Calculated properties

According to DD-r2SCAN, Te on O's site in monoclinic ZrO2 [P21/c] (on the O site with 3 Zr neighbours at a mean 2.09 Å, net spin 0 μB at charge +8 and 1 μB at charge +7) (remark: it has rearranged away from the named sites; one charge is never the lowest (negative U); an unsure charge correction) has a mass-weighted displacement ΔQ between charge states +8 and +7 of 7.09 amu^½ Å and a peak atomic displacement for the +8/+7 charge-state pair of 0.86 Å.
According to detailed balance with unit sticking on rev-vdW-DF2, Co(CH2CHCH2)(CO)3 adsorbed on Co/Si-terminated CoSi(100) (remark: this method missed its lab check on binding energies; some starts fell apart, so it may be short-lived) has a log₁₀ of the desorption rate coefficient in s⁻¹ at 200 °C of -1.3, a log₁₀ of the desorption rate coefficient in s⁻¹ at 300 °C of 2.3 and a log₁₀ of the desorption rate coefficient in s⁻¹ at 400 °C of 4.8.
At the r2SCAN-D4//ωB97X-D3(BJ) level, the reactant complex of the gas-phase abstraction Ti(N(CH3)2)4 + CH3 → Ti(CH3NCH2)(N(CH3)2)3 + CH4 (doublet) (remark: not checked against measurements) shows a relative enthalpy at 298 K (vs. separated reactants) of -6.4 kJ/mol.
According to transition-state theory on r2SCAN+rVV10, the reaction B-C + H2 → B-H + H-C of one molecule with one B-C bond in a-SiBCN (8 at.% H, Si28B24N54C8H10 supercell) (at one 1.42 Å bond picked for a low product, with the attacked B bonded to 1 N and 1 C, and the leaving C to 1 B and 2 Si at angles of 117° and 125° to the bond) (remark: not checked against measurements; the glass is a bond-switching model; other bonds change too; this glass's gap and easiest reactions may be those of defects; may be several orders of magnitude too high; the attacked bond doesn't fully break; no tunnelling or back reaction) has a log10 of the rate constant in s⁻¹ from the pre-reaction complex at 25 °C of -13.8 and a decadic logarithm of the rate in s⁻¹, normalised per bond, with the dissolved molecules in equilibrium with 1 bar of gas at 25 °C of -15.2.
At the optB88-vdW//rev-vdW-DF2 level, the surface reaction cyclo[CH2CH2CH2CH2CH2CH](ads) → cyclo[CH2CH2CH2CH2CHCH](ads) + H(ads) on Mo(111) (remark: the same calculation in rev-vdW-DF2 missed its lab check) shows an activation energy (E_a) relative to the adsorbed reactant state of 0.45 eV.
According to DD-PBE0 on r2SCAN+rVV10 geometries, perovskite SrTiO3 with 1 Nb for Ti and 1 N for O in 4 formula units (lowest arrangement found, stress-free, space group P4) (remark: not checked against measurements) has a calculated band gap of 3.10 eV.
According to r2SCAN on r2SCAN+rVV10 geometries, a C atom (in C11H24N3Zr; bonded to H, 2 C and Zr; one of 5 alike) of reacted ZrCp(NMe2)3 (turned into C11H24N3Zr (with H from the slab, on O)) on α-cristobalite SiO2(101) with 4.9 single silanols per nm² (coverage 0.61 per nm²) (remark: other products may be lower) has a Bader charge on C in the ground state of -0.22 e, a final-state Bader charge of C, including the core-hole charge of -1.27 e, a screening electrons gained by the adsorbate with the core hole (Bader count, which overstates charge transfer) of 0.09 and a highest minus lowest initial-state C 1s core-level shift (CLS) among like atoms of 0.05 eV.
According to ωB97M-V/C-PCM//B3LYP-D4 with no outer waters, the anation of aqueous [MoF6(H2O)] by F⁻ to give [MoF7]⁻ and H2O (remark: the same calculation in ωB97M-V/SMD missed its lab check) has a decadic logarithm of the complexation constant at 25 °C of 24.6.
At the CCSD(T)//ωB97X-D3(BJ) level, gaseous Cu(PH3) (name: (phosphine)copper) (remark: not checked against measurements) shows a vertical ionisation energy (VIE) of 5.87 eV, an adiabatic ionisation potential (AIP) of 5.79 eV, a vertical electron affinity EA_v of 0.51 eV, an EA_ad (anion is a loosely bound fragment complex) of 0.94 eV and an anion VDE (anion is a weakly bound complex of fragments) of 1.37 eV.
At the HSE06 hybrid DFT level, O vacancy in the vicinity of the a-SiO2/a-Al2O3 interface (3.1 Å into the amorphous SiO2 from interface 1, at a site bonded to 2 Si) (remark: one site in one model) shows a total spin magnetic moment (q = +1) of 1 μB, a d(Si–Si), shortest across the vacancy in the +1 charge state of 4.15 Å and a maximum on-site spin moment from Hirshfeld partitioning, on Si, charge state +1 of 0.67 μB.
At the r2SCAN meta-GGA level, S-doped GaAs (F-43m, 8.1×10²⁰ cm⁻³, 3.7% of As sites substituted) (periodic array of neutral dopants, at the undoped r2SCAN lattice, no spin-orbit coupling) (remark: not checked against measurements) shows a free-electron-to-donor ratio n/N_D of 1.
At the r2SCAN meta-GGA level, Gd,Ti-codoped polar orthorhombic (Pca2_1) ZrO2 with Gd on 6.25% and Ti on 3.12% of the cation sites and compensating vacancies on 1.56% of the O sites (stress-free, one quasi-random Zr29Gd2TiO63 cell, uniform polarization reversal through the tetragonal structure) (remark: the same calculation in r2SCAN+rVV10 missed its lab check; real films switch at far lower fields) shows an intrinsic E_c from the steepest slope of the path (forward) of 6.7 MV/cm and a backward-switching intrinsic E_c, from the steepest gradient of the energy–polarization path of 5.6 MV/cm.
At the rev-vdW-DF2 level, Al(CH3)F2 adsorbed on Al/Ni-terminated NiAl(110) (remark: this method missed its lab check) shows an adsorbate binding energy (negative = attractive) of -1.74 eV and a formation energy taking Al(s), CH4(g), HF(g) and H2(g) as the reference states of -3.79 eV.
According to transition-state theory on r2SCAN+rVV10, acetylacetone (enol) adsorbed on amorphous Ta2O5 surface with an OH density of 4.7 nm⁻² (1.27 nm² cell) (remark: not checked against measurements; one patch of a glass that a learned potential made; the slab has a lower form) has an E_a(molecular desorption, 250 °C) in the Arrhenius rate law of 1.26 eV, a base-10 logarithm of the Arrhenius A factor for non-dissociative desorption in s⁻¹ at 250 °C of 19.0, a log10(k_des/s⁻¹) for molecular desorption at 150 °C of 4.0, a log10(k_des/s⁻¹) for molecular desorption at 250 °C of 6.9, a log10(k_des/s⁻¹) for molecular desorption at 350 °C of 8.8 and a log10(k_des/s⁻¹) for molecular desorption at 450 °C of 10.2.
According to ωB97M-V//ωB97X-D3(BJ), gaseous CHCC (remark: not checked against measurements) has an adiabatic ionisation potential (AIP) of 9.14 eV.
According to r2SCAN on HSE06 geometries, Sn on In's site next to a vacancy of In in InGaZnO4 [P2/m] (Ga and Zn ordered in rows, charge -1, spin 1/2, on the In site with 6 O at a mean 2.19 Å and the In site with 6 O at a mean 2.19 Å, about C1 symmetry, nucleus: In with 6 O at 2.14 to 2.22 Å, 5.07 Å from the atom with the most spin) has a Voronoi spin population of the atom of 0.000 electrons.
According to GGA-PBEsol, NiAs-type SnIr (remark: not checked against measurements) has a squared Drude plasma frequency (ħω_p)² along a of 46.8 eV² and a cc component of the squared intraband plasma frequency, (ħω_p,cc)² of 26.7 eV².
At the RPBE//rev-vdW-DF2 level, NiI* → Ni* + I* on Ni(111) (remark: this method puts whole depositions too far uphill) shows a ΔE_rxn (species adsorbed separately) of 0.05 eV.
According to PBE0-D3(BJ)//ωB97X-D3(BJ), gaseous MoClBr (name: bromochloromolybdenum) (remark: not checked against measurements) has a vertical ionisation energy (VIE) of 8.69 eV, an adiabatic ionisation potential (AIP) of 8.53 eV, a vertical electron affinity EA_v of 1.83 eV, an adiabatic EA of 2.49 eV and an E(neutral) − E(anion) at the anion's equilibrium geometry of 2.82 eV.
At the rev-vdW-DF2//r2SCAN+rVV10 level, tricarbonyl(trimethylenemethane)ruthenium adsorbed on a full inhibitor layer of acetic acid (bound by AcOH + OH* → C2H3O2* + H2O; 3.4 per nm²), less one molecule per cell, on amorphous WO3 with 4.1 OH/nm² (model of the native oxide on W) (1.46 nm² cell) (remark: not checked against measurements; one patch of a glass that a learned potential made) shows a non-dissociative adsorption energy (negative if bound) of -0.65 eV.
According to DFT-LDA, Er-doped tetragonal (P42/nmc) ZrO2 with Er on 6.25% of cation sites and compensating vacancies on 1.56% of O sites (clamped to the polar phase's (001) plane at +2% biaxial strain, in its own lowest orientation, one quasi-random Zr30Er2O63 cell) (remark: the same calculation in r2SCAN+rVV10 missed its lab check; the tetragonal cell is distorted, and is tetragonal only on average) has an ε_r^S (static, mean) of 41.5, a static permittivity normal to the film at fixed strain, with its fourfold axis in the film's plane of 36.7, an ε_min^S (static, smallest principal value) of 19.5, an intermediate principal static dielectric constant at constant strain of 31.9 and a maximum principal value of the clamped static dielectric tensor (constant strain) of 73.0.
According to LAK, MgCu2-type Ni2Sc (r2SCAN structure) has an average carrier speed at the Fermi level of 3.39 ×10⁵ m/s.
At the r2SCAN meta-GGA level, an In atom (bonded to 6 O; 2.55 Å from the defect) at interstitial H (charge -1; as a hydroxyl; nearest metals Zn at 2.4 Å, Zn at 2.5 Å, In at 2.6 Å, In at 2.6 Å and In at 2.8 Å) in amorphous In-Zn-O with In:Zn = 1:2 (remark: not checked against measurements; a learned potential made the glass; it may ionize in a larger cell; metals trap two of the electrons, and in HSE06 such forms are almost never as stable as charge +1; includes a lasting rearrangement of the glass; without the cell's charged background, about 0.2 eV higher per unit of positive charge; with the core hole its sign may differ) shows an In 1s BE shift (initial state only) vs. mean In BE of the defect-free film of 0.34 eV and an initial-state contribution to the In 1s binding energy shift, referenced to the same atom with no defect present of 0.07 eV.
At the harmonic transition-state theory on r2SCAN+rVV10//rev-vdW-DF2 level, the reaction Zr(CH3NCH2)(N(CH3)2)* → Zr(N(CH3)2)* + CH3NCH2* on Si-terminated ZrSi2(021) (axes c < a < b) (remark: the same calculation in rev-vdW-DF2 missed its lab check on barriers; the saddle has no imaginary mode on a rigid slab) shows a base-10 logarithm of the forward reaction rate constant in s⁻¹ at 200 °C of 0.1, a base-10 logarithm of the forward reaction rate constant in s⁻¹ at 300 °C of 2.4, a base-10 logarithm of the forward reaction rate constant in s⁻¹ at 400 °C of 4.0 and a log10(k_rev/s⁻¹) at 300 °C, per site at unit coverages of 3.2.